DFT results

With r²SCAN, we obtain for BaCa2Cd6P6 (P-31m) an Eg(r2SCAN)/⟨me*⟩ of 8.1 eV/mₑ.